Simulation summary

SnPtSe4 in P-3m1, Ga substituting for Sn, 1 in 4 by r²SCAN+rVV10 -> substitution energy 0.10 eV
MoCoGa in F-43m, No. 216, substitutional Re impurity at the Mo site, sublattice concentration 1/8 by SCAN+rVV10 (remark: doubtful: it includes the strain energy of another functional's geometry) -> substitution energy 0.88 eV
ScNi2Cu4 in I4/mmm, No. 139, substitutional Lu impurity at the Sc site, sublattice concentration 1/4 by WC (remark: doubtful: it includes the strain energy of another functional's geometry) -> substitution energy -0.27 eV
Ba2NdCu2NbO8 in P4/mmm, No. 123, substitutional K impurity at the Ba site, sublattice concentration 1/4 by SevenNet-0 (machine-learned potential) -> substitution energy 3.34 eV
Hf2Si in I4/mcm, No. 140, substitutional Pb impurity at the Hf site, sublattice concentration 1/16 by r2SCAN meta-GGA -> substitution energy 2.53 eV
MgZr4InC2 in P-6m2, Si substituting for In, 1 in 4 by HSE06 hybrid DFT -> substitution energy 0.25 eV
CdHg2Zn5S8 in P3m1, No. 156, substitutional Se impurity at the S site (site 5 of 8), sublattice concentration 1/24 by DFT (PBEsol) -> substitution energy 0.27 eV
BaCaZnSb2 in Cmc21, No. 36, substitutional Te impurity at the Sb site (8-fold site), sublattice concentration 1/12 by PET-OMat-S (machine-learned potential) -> substitution energy -0.70 eV
Ba2LaNbO6 in C2/m, No. 12, substitutional S impurity at the O site (5-fold site), sublattice concentration 1/24 by r²SCAN+D3(BJ)-ATM (remark: doubtful: it includes the strain energy of another functional's geometry) -> substitution energy 2.91 eV
Ag2CuAl4 in R3m, No. 160, substitutional In impurity at the Al site (next to 3 Ag, 6 Al and 3 Cu), sublattice concentration 1/16 by DFT (PBEsol) -> substitution energy 0.52 eV
ordered Ge0.25Si0.75 in P-4m2, No. 115, substitutional Co impurity at the Si site (site 3 of 4), sublattice concentration 1/24 by HSE06 hybrid DFT (remark: doubtful: it includes the strain energy of another functional's geometry) -> substitution energy 1.98 eV
Ti4O5 in I4/m, No. 87, substitutional Sb impurity at the Ti site, sublattice concentration 1/16 by HSE06 hybrid DFT -> substitution energy 4.98 eV
Cu2HgSnS4 in I-42m, No. 121, substitutional Ge impurity at the Cu site, sublattice concentration 1/8 by DFT (PBEsol) -> substitution energy 1.70 eV
Ba7Al13 in P-3m1, K substituting for Ba (site 2 of 4), 1 in 14 by SevenNet-l3i5 (machine-learned potential) -> substitution energy 1.02 eV
NiAs-type SnCu, substitutional Pt impurity at the Sn site, sublattice concentration 1/16 by r2SCAN meta-GGA -> substitution energy 0.40 eV
PdBi2MnO6 in R3, No. 146, substitutional Cr impurity at the Mn site, sublattice concentration 1/4 by DFT (PBEsol) (remark: not the ground state) -> substitution energy -0.14 eV
HfZrMoZn in P4mm, No. 99, substitutional Ti impurity at the Zr site, sublattice concentration 1/8 by HSE06 hybrid DFT (remark: doubtful: it includes the strain energy of another functional's geometry) -> substitution energy 0.11 eV
CdHgZn2Te4 in R3m, No. 160, substitutional Ag impurity at the Zn site (site 2 of 2), sublattice concentration 1/8 by r2SCAN meta-GGA -> substitution energy 1.21 eV
Ti5Te4 in I4/m, No. 87, substitutional Cl impurity at the Te site, sublattice concentration 1/12 by DFT (PBEsol) -> substitution energy 0.11 eV
TaNb3C4 in Pm-3m, V substituting for Ta, 1 in 4 by SevenNet-0 (machine-learned potential) -> substitution energy 0.95 eV
CaAg2Sn in Pmmn, No. 59, substitutional Sr impurity at the Ca site, sublattice concentration 1/8 by SevenNet-0 (machine-learned potential) -> substitution energy 0.21 eV
δ-Pd2Al3 in P-3m1, No. 164, substitutional Ti impurity at the Pd site, sublattice concentration 1/18 by DFT (PBEsol) -> substitution energy 2.94 eV
AgCd2InSe4 in I-42m, Zn substituting for Ag, 1 in 4 by PET-MAD-S 1.6 (machine-learned potential) -> substitution energy -0.67 eV
Sc2CoAl4Ge2 in I4/mmm, No. 139, substitutional Cu impurity at the Ge site, sublattice concentration 1/8 by DFT (PBEsol) -> substitution energy 1.15 eV